Simulation summary

Formula	Case	Theory	Remark	Decadic logarithm of the reactive sticking coefficient at 300 °C in the absence of blocking by the layer
reaction Mo(PhEt)2* → Mo(cyclo[C(CHCH3)CHCHCHCHCH])(PhEt)* + H* on Mo(110) precovered with 4.6 NH per nm²	1.75 nm² cell, PhEt: ethylbenzene	harmonic transition-state theory on rev-vdW-DF2	this method missed its lab check on clean surfaces' barriers; any barrier to entering the layer is left out; may be too fast, as any rise to the separated fragments isn't counted	0.0